Compound, Symmetry, Functional, Remark, Result
rhombohedral BiBaO₃, -, r2SCANh, -, computed band gap 0.97 eV
HgF2, Fm-3m, r2SCAN meta-GGA, -, net magnetic moment 0.00 μB/atom
Lu₃GaO₆ (lutetium gallium oxide), Cmc2₁, DFT-LDA, without LO-TO splitting, highest zone-center phonon frequency 685 cm-1
BaNi₅As₃ (barium nickel arsenide), Cmcm, r2SCAN meta-GGA, -, volume 15.5 Å³/atom